Simulation summary

wurtzite AlN (space group P63mc), Zr on Al's site next to interstitial H, charge -1, spin 1/2, about Cs symmetry, nucleus: N with 3 Al at 1.81 to 1.90 Å and 1 Zr at 2.09 Å, 2.09 Å from the atom with the most spin, mean of 2 alike
functional: HSE
¹⁴N HFC principal value Aii (lowest in magnitude): 1.12 MHz
intermediate-magnitude principal value of the ¹⁴N hyperfine tensor: 1.44 MHz
A(¹⁴N) principal value (largest in magnitude): 6.23 MHz
core polarisation term of the ¹⁴N isotropic HFCC: -0.94 MHz